First-principles data

Crystal, Case, Method, Remark, Result
bare TiN(100), "reaction [C4H9S]* + GaMe3 → Me* + [C4H9S]GaMe2 (GaMe3 = trimethylgallium) at a full inhibitor layer of butanethiol (bound by BuSH → C4H9S* + ½ H2; 5.6 per nm²), 1.78 nm² cell", r2SCAN+rVV10, not checked against measurements; in the adsorbed product the ligand only bridges to the surface; the reference layer relaxed to a lower form, reaction energy (from the separated reactants to the adsorbed products) 1.10 eV
amorphous HfO2 film surface with an areal OH density of 6.7/nm², "reaction O-H* + ZrCl4 → O-ZrCl3* + HCl at a full inhibitor layer of butanethiol (bound by BuSH + OH* → C4H9S* + H2O; 3.3 per nm²), less one molecule per cell,, 1.19 nm² of surface per supercell", rev-vdW-DF2//r2SCAN+rVV10, not checked against measurements; one patch of a glass that a learned potential made, reaction energy (from the separated reactants to the adsorbed products) -0.61 eV
amorphous SiO2 film surface with an areal OH density of 4.1/nm², "reaction O-[C4H12NSi]* + Mo(NMe2)4 → O-Mo(NMe2)3* + [C4H12NSi]NMe2 (Mo(NMe2)4 = tetrakis(dimethylamido)molybdenum) at a full inhibitor layer of bis(dimethylamino)dimethylsilane (bound by SiMe2(NMe2)2 + H* → SiC4H12N* + C2H7N; 2.1 per nm²), less one molecule per cell,, 1.45 nm² of surface per supercell", optB88-vdW//r2SCAN+rVV10, not checked against measurements; one patch of a glass that a learned potential made; the reference layer relaxed to a lower form; the slab has a lower form, reaction energy (from the separated reactants to the adsorbed products) -0.17 eV; reaction energy (from the separated reactants to the separated products) 0.76 eV
"Ru (0001), bare", "reaction Hf(NMe2)4 → C8H23HfN4* + H* (by C-H scission; Hf(NMe2)4 = tetrakis(dimethylamido)hafnium) at a full inhibitor layer of 1,3-diisopropylimidazol-2-ylidene (bound by IiPr → C9H15N2* + ½ H2; 1.9 per nm²), 1.57 nm² of surface per supercell", optB88-vdW//r2SCAN+rVV10, "not checked against measurements; a product has no bond to the surface, and might desorb", reaction energy (from the separated reactants to the adsorbed products) -0.03 eV
bare Cu(111), "reaction SiH3(NSi2H6) → SiH3* + NSi2H6* at a full inhibitor layer of aniline (bound by aniline → C6H6N* + ½ H2; 5.4 per nm²), less one molecule per cell,, 1.48 nm² cell", optB88-vdW//r2SCAN+rVV10, "not checked against measurements; includes a rearrangement of the surface; other bonds change too; the inhibitors move aside, over an unknown barrier", reaction energy (from the separated reactants to the adsorbed products) 0.52 eV
OH-terminated a-MoO3 (4.1 OH/nm²) as a model for molybdenum native oxide, "reaction O-[C4H12NSi]* + Hf(NMe2)4 → O-Hf(NMe2)3* + [C4H12NSi]NMe2 (Hf(NMe2)4 = tetrakis(dimethylamido)hafnium) at a full inhibitor layer of bis(dimethylamino)dimethylsilane (bound by SiMe2(NMe2)2 + H* → SiC4H12N* + C2H7N; 2.0 per nm²), 1.46 nm² of surface per supercell", optB88-vdW//r2SCAN+rVV10, not checked against measurements; one patch of a glass that a learned potential made, reaction energy (from the separated reactants to the separated products) -0.08 eV
"W (110), bare", "reaction Mo(C6H6)2 → C12H11Mo* + H* (by C-H scission) at a full inhibitor layer of aniline (bound by aniline → C6H6N* + ½ H2; 2.7 per nm²), less one molecule per cell,, 1.48 nm² of surface per supercell", optB88-vdW//r2SCAN+rVV10, not checked against measurements; a spectator ligand has slipped on or left its metal; a structure isn't fully relaxed; other bonds change too, reaction energy (from the separated reactants to the adsorbed products) -2.33 eV